Calculated properties

aqueous conversion of [Bi(C2H6O7P2)(H2O)6]⁺ (dodecahedral, singlet, ligand bound by 2 phosphoryl O, protonated at alcohol O and phosphoryl O ×2) to [Bi(C2H6O7P2)(H2O)5]⁺ (pentagonal bipyramidal, singlet, ligand bound by 2 phosphoryl O, protonated at alcohol O and phosphoryl O ×2), balanced by liquid water; ligand, in any protonation state: 1-hydroxyethane-1,1-diphosphonate | r2SCAN-D4/SMD//B3LYP-D4 with no outer waters (remark: not checked against measurements) | standard Gibbs energy change at 25 °C: -6.8 kJ/mol
gaseous CS2⁺, doublet, cation of: carbon disulfide | ωB97X-D3(BJ) | ω_1 (harmonic, 4 modes in ascending order): 320 cm^-1 | ω_2 (harmonic, 4 modes in ascending order): 390 cm^-1 | ω_3 (harmonic, 4 modes in ascending order): 693 cm^-1 | ω_4 (harmonic, 4 modes in ascending order): 1178 cm^-1
Cu native-oxide surrogate, Cu2O(100) with 5.6 bridging OH per square nanometer, reaction O-H* + MoCl5 → O-MoCl4* + HCl, supercell area of 1.43 nm² | HSE06-D3(BJ)//r2SCAN+rVV10 (remark: r2SCAN+rVV10 missed its lab check on barriers; a lower path may exist; its electronic state is in doubt) | E_TS relative to the separated reactants: -2.00 eV
TMGa/W(110) (clean surface), molecular adsorption, coverage 0.88 nm⁻² | rev-vdW-DF2 (remark: at best metastable, as a reacted form is lower in r2SCAN+rVV10) | length of the shortest adsorbate-to-surface Ga-W bond: 2.73 Å